Computed values

L12 Al3Sc [Pm-3m], Mn on Al's site / r²SCAN (remark: not checked against measurements) / slope of the formation energy with tensile strain under uniaxial stress along [100] (maximum over orientations) -2 meV/%